Computed values

According to DFT-PBEsol, Cd$_2$AsH [P4/mmm] has a C$_{13}$ of 51.01 GPa, a C$_{33}$ of 100.2 GPa, a C$_{44}$ of 16.34 GPa and a Hill-averaged Poisson ratio of 0.411.
At the DFT-PBEsol level, Al2AsSb [P3m1] shows a C$_{13}$ of 31.08 GPa, a C$_{33}$ of 127.4 GPa, a C$_{44}$ of 25.60 GPa, a Hill-averaged Poisson ratio of 0.277, an empirical-model Hv of 4.820 GPa and a v$_L$ (polycrystal) of 5.087 km/s.